First-principles data

1. NiFe3 in #65: WC net moment 1.84 μB per atom
2. RhLi5O4 in #12: PBEsol net moment 0.20 μB per atom
3. Pd12MnHf3 in #123, shear strain of +1.5% between the [001] and [110] directions: HSE06 net moment 0.30 μB per atom
4. BaLa2FeS5 in I4/mcm, spins alternating (101) planes: r2SCAN net moment 0.00 μB per atom
5. NiRh2 in #12, cell parameters taken from Co2Ni: PBEsol net moment 0.06 μB per atom
6. Ir2MnMo in #123: WC net moment 0.27 μB per atom
7. RhV2SbO6 in #1: r2SCAN net moment 0.00 μB per atom
8. Co2ZrP2 in #139: WC net moment 0.19 μB per atom